DFT results

AlCuNi (P3m1) was studied in DFT (PBEsol), where its ΔEf equals -0.14 eV per atom.